Computed values

Compound & System & Theory & Remark & Result \\
\hline
OH-terminated α-cristobalite SiO$_{2}$(101), 4.9 single SiOH/nm² & reaction O-WF5* + ZnEt2 → O-WEtF4* + ZnEtF (ligand swap with a co-reactant; following O-H* + WF6 → O-WF5* + HF; the grafted W is bonded to one O of the surface), slab model with a 1.63 nm² lateral cell & RPBE//r²SCAN+rVV10 & not checked against measurements & binding energy before reaction (negative if bound) 0.43 eV; overall reaction energy, from separated reactants to separated products 0.70 eV; energy of the separated products relative to the separated reactants, at the best site found 0.71 eV; reaction energy from separated reactants to adsorbed products, before desorption 0.64 eV; ΔE$_{des}$ of the gaseous product 0.05 eV \\
otherwise H-covered Si(001)-2×1 with rebonded SB steps & reaction SiH2Cl2(g) → SiH2Cl* + Cl* (dissociative adsorption) at the two atoms of the upper terrace's last dimer (bare Si and bare Si), 4.73 nm² cell & HSE06-D3(BJ)//r²SCAN+rVV10 with a CCSD(T) cluster correction & not checked against measurements & binding energy before reaction (negative if bound) -0.31 eV; reaction energy relative to the separated reactants -2.24 eV \\